Within r2SCAN meta-GGA, an O atom (bonded to 1 In and 2 Ga; 3.69 Å from the defect) at interstitial H (charge -1; as a hydroxyl; nearest metals Ga at 2.5 Å, In at 2.7 Å, Ga at 2.8 Å, Ga at 3.0 Å and In at 3.1 Å) in In-Ga-O in the amorphous phase (In:Ga at. ratio 1:2) (remark: not checked against measurements; a learned potential made the glass; metals trap two of the electrons, and in HSE06 such forms are almost never as stable as charge +1; without the cell's charged background, about 0.2 eV higher per unit of positive charge; with the core hole its sign may differ) is found to have an O 1s BE shift (initial state only) vs. mean O BE of the defect-free film of -0.32 eV and a defect-induced initial-state shift in the O 1s binding energy of the same atom of -0.08 eV. Within r2SCAN meta-GGA, an O atom (bonded to 3 In; 3.69 Å from the defect) at interstitial H (charge -1; as a hydroxyl; nearest metals In at 2.6 Å, In at 2.8 Å, In at 2.8 Å, In at 2.8 Å and In at 2.8 Å) in In-Zn-O in the amorphous phase (In:Zn at. ratio 5:1) (remark: not checked against measurements; a learned potential made the glass; it may ionize in a larger cell; metals trap two of the electrons, and in HSE06 such forms are almost never as stable as charge +1; includes a lasting rearrangement of the glass; without the cell's charged background, about 0.2 eV higher per unit of positive charge; with the core hole its sign may differ) is found to have an O 1s BE shift (initial state only) vs. mean O BE of the defect-free film of -0.75 eV and a defect-induced initial-state shift in the O 1s binding energy of the same atom of -0.42 eV. Within r2SCAN meta-GGA, an O atom (bonded to 1 In and 2 Ga; 3.71 Å from the defect) at interstitial H (charge -1; as a hydroxyl; nearest metals Zn at 2.3 Å, Zn at 2.4 Å, In at 2.5 Å, Zn at 2.7 Å and Ga at 2.8 Å) in amorphous 5:1:3 indium-gallium-zinc oxide (remark: not checked against measurements; a learned potential made the glass; the structure isn't a minimum in HSE06; it may ionize in a larger cell; metals trap two of the electrons, and in HSE06 such forms are almost never as stable as charge +1; includes a lasting rearrangement of the glass; without the cell's charged background, about 0.2 eV higher per unit of positive charge; with the core hole its sign may differ) is found to have an O 1s BE shift (initial state only) vs. mean O BE of the defect-free film of -0.28 eV and a defect-induced initial-state shift in the O 1s binding energy of the same atom of -0.17 eV. Within r2SCAN meta-GGA, an O atom (bonded to 2 In and 2 Zn; 3.36 Å from the defect) at an O vacancy with one H 2.5 Å away (charge -1; as H on metal; the missing O was bonded to 2 In and 2 Zn; the metals nearest to the vacant site are In at 1.7 Å, Zn at 1.8 Å, In at 2.1 Å, Zn at 2.3 Å and Ga at 3.4 Å) in reduced-density amorphous InGaZnO₄ (ρ = 5.24 g cm⁻³) (remark: not checked against measurements; a learned potential made the glass; it may ionize in a larger cell; metals trap two of the electrons, and in HSE06 such forms are almost never as stable as charge +1; without the cell's charged background, about 0.2 eV higher per unit of positive charge; with the core hole its sign may differ) is found to have an O 1s BE shift (initial state only) vs. mean O BE of the defect-free film of -0.41 eV and a defect-induced initial-state shift in the O 1s binding energy of the same atom of -0.12 eV. Within r2SCAN meta-GGA, an O atom (neighbours Ga at 1.86 Å (which has 5 O), Ga at 1.88 Å (4 O), Ga at 2.01 Å (4 O); 2.1 Å from the defect) at an O vacancy (charge +2; the missing O was bonded to 3 Ga; nearest metals Ga at 1.9 Å, Ga at 2.2 Å, Ga at 2.9 Å, Ga at 3.0 Å and Ga at 3.2 Å) in Ga₂O₃ in the amorphous state (remark: not checked against measurements; a learned potential made the glass; includes a lasting rearrangement of the glass; without the cell's charged background, about 0.2 eV higher per unit of positive charge; with the core hole its sign may differ) is found to have an O 1s BE shift (initial state only) vs. mean O BE of the defect-free film of 0.80 eV and a defect-induced initial-state shift in the O 1s binding energy of the same atom of 0.97 eV. Within r2SCAN meta-GGA, an O atom (bonded to 3 Ga; 3.31 Å from the defect) at an O vacancy (charge +2; the missing O was bonded to 3 Ga; nearest metals Ga at 1.8 Å, Ga at 2.0 Å, Ga at 2.4 Å, Ga at 3.2 Å and Ga at 3.2 Å) in Ga-Zn-O in the amorphous phase (Ga:Zn at. ratio 5:1) (remark: not checked against measurements; a learned potential made the glass; without the cell's charged background, about 0.2 eV higher per unit of positive charge; with the core hole its sign may differ) is found to have an O 1s BE shift (initial state only) vs. mean O BE of the defect-free film of -0.12 eV and a defect-induced initial-state shift in the O 1s binding energy of the same atom of -0.09 eV. Within r2SCAN meta-GGA, an O atom (bonded to 2 In and 2 Zn; 2.77 Å from the defect) at an O vacancy with one H 2.2 Å away (charge -1; as H on metal; the missing O was bonded to 2 In and 1 Zn; the metals nearest to the vacant site are In at 1.6 Å, In at 1.8 Å, Zn at 2.3 Å, In at 3.2 Å and In at 3.3 Å) in In-Zn-O in the amorphous phase (In:Zn at. ratio 1:1) (remark: not checked against measurements; a learned potential made the glass; the structure isn't a minimum in HSE06; it may ionize in a larger cell; metals trap two of the electrons, and in HSE06 such forms are almost never as stable as charge +1; without the cell's charged background, about 0.2 eV higher per unit of positive charge; with the core hole its sign may differ) is found to have an O 1s BE shift (initial state only) vs. mean O BE of the defect-free film of -0.32 eV and a defect-induced initial-state shift in the O 1s binding energy of the same atom of 0.13 eV. An O atom (bonded to 2 In and 2 Ga; 3.87 Å from the defect) at an O vacancy with one H 2.0 Å away (charge -1; as H on metal; the missing O was bonded to 3 In and 1 Ga; the metals nearest to the vacant site are Ga at 1.8 Å, In at 1.8 Å, In at 2.2 Å, In at 2.4 Å and Ga at 3.8 Å) in amorphous 3:2:1 indium-gallium-zinc oxide was studied in r2SCAN meta-GGA (remark: not checked against measurements; a learned potential made the glass; it may ionize in a larger cell; metals trap two of the electrons, and in HSE06 such forms are almost never as stable as charge +1; without the cell's charged background, about 0.2 eV higher per unit of positive charge; with the core hole its sign may differ), where its O 1s BE shift (initial state only) vs. mean O BE of the defect-free film equals 0.32 eV and its defect-induced initial-state shift in the O 1s binding energy of the same atom equals -0.11 eV. Within r2SCAN meta-GGA, an O atom (bonded to 2 Ga and 2 Zn; to 1 Ga and 2 Zn without the defect; 3.30 Å from the defect) at an O vacancy (charge 0; the missing O was bonded to 3 Ga; nearest metals Ga at 1.3 Å, Ga at 1.8 Å, Ga at 2.9 Å, Zn at 3.4 Å and Ga at 3.5 Å) in amorphous Ga-Zn oxide (Ga:Zn = 2:1) (remark: not checked against measurements; a learned potential made the glass; includes a lasting rearrangement of the glass; with the core hole its sign may differ) is found to have an O 1s BE shift (initial state only) vs. mean O BE of the defect-free film of -0.23 eV and a defect-induced initial-state shift in the O 1s binding energy of the same atom of 0.04 eV. An O atom (bonded to 4 In; 3.71 Å from the defect) at interstitial H (charge -1; as H on metal; nearest metals In at 1.8 Å, In at 3.1 Å, In at 3.4 Å, In at 3.5 Å and In at 3.5 Å) in amorphous 4:1:1 indium-gallium-zinc oxide was studied in r2SCAN meta-GGA (remark: not checked against measurements; a learned potential made the glass; usually not the lowest form at this charge; without the cell's charged background, about 0.2 eV higher per unit of positive charge; with the core hole its sign may differ), where its O 1s BE shift (initial state only) vs. mean O BE of the defect-free film equals 0.07 eV and its defect-induced initial-state shift in the O 1s binding energy of the same atom equals 0.01 eV. Within r2SCAN meta-GGA, an O atom (neighbours Ga at 1.86 Å (which has 4 O), Ga at 1.95 Å (6 O), In at 2.09 Å (6 O); 2.39 Å from the defect) at interstitial H (charge -1; as H on metal; nearest metals Ga at 1.5 Å, In at 2.0 Å, In at 2.8 Å, Ga at 3.1 Å and In at 3.5 Å) in In-Ga-O in the amorphous phase (In:Ga at. ratio 1:1) (remark: not checked against measurements; a learned potential made the glass; usually not the lowest form at this charge; without the cell's charged background, about 0.2 eV higher per unit of positive charge; with the core hole its sign may differ) is found to have an O 1s BE shift (initial state only) vs. mean O BE of the defect-free film of -0.72 eV and a defect-induced initial-state shift in the O 1s binding energy of the same atom of -0.81 eV. Within r2SCAN meta-GGA, an O atom (bonded to 4 Zn; 3.67 Å from the defect) at an O vacancy holding one H (charge -1; as H on metal; the missing O was bonded to 1 Ga and 2 Zn; nearest metals Zn at 1.4 Å, Ga at 1.6 Å, Zn at 2.3 Å, Zn at 3.2 Å and Zn at 3.3 Å) in amorphous Ga-Zn oxide (Ga:Zn = 1:2) (remark: not checked against measurements; a learned potential made the glass; metals trap two of the electrons, and in HSE06 such forms are almost never as stable as charge +1; without the cell's charged background, about 0.2 eV higher per unit of positive charge; with the core hole its sign may differ) is found to have an O 1s BE shift (initial state only) vs. mean O BE of the defect-free film of -0.43 eV and a defect-induced initial-state shift in the O 1s binding energy of the same atom of 0.00 eV. Within r2SCAN meta-GGA, an O atom (bonded to 1 In and 3 Zn; 3.78 Å from the defect) at an O vacancy holding one H (charge +1; as H on metal; the missing O was bonded to 2 In and 2 Zn; nearest metals Zn at 1.7 Å, In at 2.0 Å, In at 2.6 Å, Zn at 2.8 Å and Zn at 3.0 Å) in amorphous 5:1:6 indium-gallium-zinc oxide (remark: not checked against measurements; a learned potential made the glass; without the cell's charged background, about 0.2 eV higher per unit of positive charge; with the core hole its sign may differ) is found to have an O 1s BE shift (initial state only) vs. mean O BE of the defect-free film of 0.38 eV and a defect-induced initial-state shift in the O 1s binding energy of the same atom of 0.20 eV. Within r2SCAN meta-GGA, an O atom (bonded to 1 In, 2 Ga and 1 Zn; 3.32 Å from the defect) at two interstitial H from a split H2 (charge 0; as one H on metal and a hydroxyl; the metals nearest to either H are Zn at 1.7 Å, Zn at 1.8 Å, Zn at 2.2 Å, In at 2.6 Å and In at 2.8 Å) in amorphous 2:1:3 indium-gallium-zinc oxide (remark: not checked against measurements; a learned potential made the glass; with the core hole its sign may differ) is found to have an O 1s BE shift (initial state only) vs. mean O BE of the defect-free film of 0.47 eV and a defect-induced initial-state shift in the O 1s binding energy of the same atom of 0.02 eV. An O atom (bonded to 3 In; 3.75 Å from the defect) at an O vacancy holding two H (charge 0; as two H on metals; the missing O was bonded to 4 In; nearest metals In at 2.0 Å, In at 2.2 Å, In at 2.3 Å, In at 2.4 Å and In at 3.3 Å) in In₂O₃ in the amorphous state was studied in r2SCAN meta-GGA (remark: not checked against measurements; a learned potential made the glass; with the core hole its sign may differ), where its O 1s BE shift (initial state only) vs. mean O BE of the defect-free film equals -0.16 eV and its defect-induced initial-state shift in the O 1s binding energy of the same atom equals -0.13 eV. An O atom (bonded to 4 In; 3.56 Å from the defect) at interstitial H (charge -1; as a hydroxyl; nearest metals In at 2.4 Å, In at 2.7 Å, In at 2.8 Å, Ga at 2.9 Å and In at 3.4 Å) in amorphous In-Ga-Zn oxide (In:Ga:Zn = 10:1:1) was studied in r2SCAN meta-GGA (remark: not checked against measurements; a learned potential made the glass; the structure isn't a minimum in HSE06; it may ionize in a larger cell; metals trap two of the electrons, and in HSE06 such forms are almost never as stable as charge +1; includes a lasting rearrangement of the glass; without the cell's charged background, about 0.2 eV higher per unit of positive charge; with the core hole its sign may differ), where its O 1s BE shift (initial state only) vs. mean O BE of the defect-free film equals -0.75 eV and its defect-induced initial-state shift in the O 1s binding energy of the same atom equals -0.07 eV. An O atom (bonded to 1 In and 3 Ga; to 3 Ga without the defect; 3.41 Å from the defect) at an O vacancy (charge +2; the missing O was bonded to 2 In and 2 Ga; nearest metals Ga at 1.7 Å, Ga at 2.2 Å, In at 2.5 Å, In at 2.9 Å and Ga at 3.1 Å) in In-Ga-O in the amorphous phase (In:Ga at. ratio 1:5) was studied in r2SCAN meta-GGA (remark: not checked against measurements; a learned potential made the glass; includes a lasting rearrangement of the glass; without the cell's charged background, about 0.2 eV higher per unit of positive charge; with the core hole its sign may differ), where its O 1s BE shift (initial state only) vs. mean O BE of the defect-free film equals -0.19 eV and its defect-induced initial-state shift in the O 1s binding energy of the same atom equals -0.47 eV. Within r2SCAN meta-GGA, an O atom (neighbours Ga at 1.93 Å (which has 5 O), In at 2.18 Å (6 O), In at 2.20 Å (6 O), In at 2.23 Å (5 O); 3.97 Å from the defect) at an O vacancy with one H 2.0 Å away (charge -1; as H on metal; the missing O was bonded to 3 In; the metals nearest to the vacant site are In at 1.7 Å, In at 1.7 Å, In at 2.2 Å, Ga at 3.6 Å and Ga at 3.6 Å) in amorphous 3:1:2 indium-gallium-zinc oxide (remark: not checked against measurements; a learned potential made the glass; metals trap two of the electrons, and in HSE06 such forms are almost never as stable as charge +1; without the cell's charged background, about 0.2 eV higher per unit of positive charge; with the core hole its sign may differ) is found to have an O 1s BE shift (initial state only) vs. mean O BE of the defect-free film of -0.34 eV and a defect-induced initial-state shift in the O 1s binding energy of the same atom of -0.52 eV. Within r2SCAN meta-GGA, an O atom (bonded to 4 Zn; 2.88 Å from the defect) at two interstitial H from a split H2 (charge 0; as one H on metal and a hydroxyl; the metals nearest to either H are Zn at 1.6 Å, Zn at 2.4 Å, Zn at 2.5 Å, In at 2.6 Å and In at 2.7 Å) in In-Zn-O in the amorphous phase (In:Zn at. ratio 1:5) (remark: not checked against measurements; a learned potential made the glass; includes a lasting rearrangement of the glass; with the core hole its sign may differ) is found to have an O 1s BE shift (initial state only) vs. mean O BE of the defect-free film of -0.03 eV and a defect-induced initial-state shift in the O 1s binding energy of the same atom of 0.04 eV. Within r2SCAN meta-GGA, an O atom (bonded to 3 Ga; 3.26 Å from the defect) at interstitial H (charge -1; as H on metal; nearest metals Zn at 1.6 Å, Ga at 1.9 Å, Ga at 3.0 Å, Ga at 3.1 Å and Ga at 3.2 Å) in amorphous 1:2:1 indium-gallium-zinc oxide (remark: not checked against measurements; a learned potential made the glass; usually not the lowest form at this charge; without the cell's charged background, about 0.2 eV higher per unit of positive charge; with the core hole its sign may differ) is found to have an O 1s BE shift (initial state only) vs. mean O BE of the defect-free film of 0.47 eV and a defect-induced initial-state shift in the O 1s binding energy of the same atom of 0.04 eV. Within r2SCAN meta-GGA, an O atom (bonded to 1 In and 2 Ga; 2.98 Å from the defect) at interstitial H (charge -1; as a hydroxyl; nearest metals Ga at 2.3 Å, Ga at 2.5 Å, Ga at 2.5 Å, Ga at 2.9 Å and In at 3.3 Å) in amorphous 1:4:1 indium-gallium-zinc oxide (remark: not checked against measurements; a learned potential made the glass; metals trap two of the electrons, and in HSE06 such forms are almost never as stable as charge +1; includes a lasting rearrangement of the glass; without the cell's charged background, about 0.2 eV higher per unit of positive charge; with the core hole its sign may differ) is found to have an O 1s BE shift (initial state only) vs. mean O BE of the defect-free film of 0.01 eV and a defect-induced initial-state shift in the O 1s binding energy of the same atom of 0.11 eV. An O atom (bonded to 2 In and 1 Zn; 3.44 Å from the defect) at an O vacancy (charge +2; the missing O was bonded to 2 In and 1 Ga; nearest metals Ga at 1.8 Å, In at 2.0 Å, In at 2.5 Å, In at 3.4 Å and Zn at 3.5 Å) in amorphous 3:1:1 indium-gallium-zinc oxide was studied in r2SCAN meta-GGA (remark: not checked against measurements; a learned potential made the glass; includes a lasting rearrangement of the glass; without the cell's charged background, about 0.2 eV higher per unit of positive charge; with the core hole its sign may differ), where its O 1s BE shift (initial state only) vs. mean O BE of the defect-free film equals 0.15 eV and its defect-induced initial-state shift in the O 1s binding energy of the same atom equals 0.49 eV. Within r2SCAN meta-GGA, an O atom (bonded to 3 In and 1 Zn; 2.97 Å from the defect) at an O vacancy holding one H (charge -1; as H on metal; the missing O was bonded to 3 In; nearest metals In at 1.8 Å, In at 2.3 Å, In at 2.5 Å, Zn at 2.9 Å and Ga at 3.0 Å) in amorphous 2:3:1 indium-gallium-zinc oxide (remark: not checked against measurements; a learned potential made the glass; metals trap two of the electrons, and in HSE06 such forms are almost never as stable as charge +1; without the cell's charged background, about 0.2 eV higher per unit of positive charge; with the core hole its sign may differ) is found to have an O 1s BE shift (initial state only) vs. mean O BE of the defect-free film of 0.18 eV and a defect-induced initial-state shift in the O 1s binding energy of the same atom of 0.12 eV. Within r2SCAN meta-GGA, an O atom (bonded to 2 In and 1 Ga; 2.97 Å from the defect) at interstitial H (charge -1; as H on metal; nearest metals In at 1.7 Å, In at 2.1 Å, In at 2.9 Å, Ga at 3.0 Å and In at 3.6 Å) in In-Ga-O in the amorphous phase (In:Ga at. ratio 3:1) (remark: not checked against measurements; a learned potential made the glass; usually not the lowest form at this charge; includes a lasting rearrangement of the glass; without the cell's charged background, about 0.2 eV higher per unit of positive charge; with the core hole its sign may differ) is found to have an O 1s BE shift (initial state only) vs. mean O BE of the defect-free film of -0.17 eV and a defect-induced initial-state shift in the O 1s binding energy of the same atom of 0.03 eV.